Formula, Symmetry, Functional, Result
Au6Mg5Pt, Immm, r²SCAN, ρλ figure of merit along the worst transport axis 14.5 ×10⁻¹⁶ Ω m²
FeGe2La6, P-62m, r²SCAN, ρλ figure of merit along the worst transport axis 57.2 ×10⁻¹⁶ Ω m²
Sr2MgIn2, C2/m, r²SCAN, ρλ figure of merit along the worst transport axis 28.2 ×10⁻¹⁶ Ω m²
tantalum trialuminide, Pmmn, r²SCAN, ρλ figure of merit along the worst transport axis 483 ×10⁻¹⁶ Ω m²
Ba2ErCu4O8, Cmmm, r²SCAN, ρλ figure of merit along the worst transport axis 696 ×10⁻¹⁶ Ω m²
ZrFeIr, Imma, r²SCAN, ρλ figure of merit along the worst transport axis 24.8 ×10⁻¹⁶ Ω m²
Pt4InB, C2/c, r²SCAN, ρλ figure of merit along the worst transport axis 14.2 ×10⁻¹⁶ Ω m²
La2IrInC, P4/mmm, r²SCAN, ρλ figure of merit along the worst transport axis 15.7 ×10⁻¹⁶ Ω m²
MnNi4Pt, Cmmm, r²SCAN, ρλ figure of merit along the worst transport axis 11.3 ×10⁻¹⁶ Ω m²; current spin polarization 69 %
In2PdY, Cmcm, r²SCAN, ρλ figure of merit along the worst transport axis 28.1 ×10⁻¹⁶ Ω m²
Ir2RhY4, R-3m, r²SCAN, ρλ figure of merit along the worst transport axis 19.5 ×10⁻¹⁶ Ω m²
CuIn2Sc, Cmcm, r²SCAN, ρλ figure of merit along the worst transport axis 23.9 ×10⁻¹⁶ Ω m²
Ba2Ga3Al, Fmmm, r²SCAN, ρλ figure of merit along the worst transport axis 76.6 ×10⁻¹⁶ Ω m²
CdNdTl, P6_3/mmc, r²SCAN, ρλ figure of merit along the worst transport axis 23.9 ×10⁻¹⁶ Ω m²; current spin polarization -21 %
MgNiSr, Immm, r²SCAN, ρλ figure of merit along the worst transport axis 30.3 ×10⁻¹⁶ Ω m²
Mo5Ta3, P2/m, r²SCAN, ρλ figure of merit along the worst transport axis 11.4 ×10⁻¹⁶ Ω m²
As4Ni2Pt2Ti3, Pm, r²SCAN, ρλ figure of merit along the worst transport axis 138 ×10⁻¹⁶ Ω m²
CaPtP, I41md, r²SCAN, ρλ figure of merit along the worst transport axis 25.4 ×10⁻¹⁶ Ω m²
Ca2GaNiRh, Imm2, r²SCAN, ρλ figure of merit along the worst transport axis 19.8 ×10⁻¹⁶ Ω m²
AgAu4Cu5, P4/mmm, r²SCAN, ρλ figure of merit along the worst transport axis 9.85 ×10⁻¹⁶ Ω m²
Ti5VZn4, P4/mmm, r²SCAN, ρλ figure of merit along the worst transport axis 83.1 ×10⁻¹⁶ Ω m²
MgScY2, Imm2, r²SCAN, ρλ figure of merit along the worst transport axis 24.1 ×10⁻¹⁶ Ω m²
In8Mg2Ni, P4/mmm, r²SCAN, ρλ figure of merit along the worst transport axis 13.0 ×10⁻¹⁶ Ω m²
Hf8RhPd3, P4/mmm, r²SCAN, ρλ figure of merit along the worst transport axis 22.6 ×10⁻¹⁶ Ω m²